Simulation summary

[r²SCAN] Tm2Zn17 in R-3m: product of λ and the phonons' mean square energy in r2SCAN = 69 meV², logarithmic mean energy of the phonons that couple in r2SCAN = 13.0 meV
[r²SCAN] rhombohedral La3TbO6(21-34) surface in R-3, No. 148: surface energy = 1.0 J/m²